| formula | space group | functional | remark | formation enthalpy [eV atom⁻¹] |
|---|---|---|---|---|
| trigonal AlB2N2P | P3m1 | MS2 | doubtful: it includes the strain energy of another functional's geometry | -0.6 |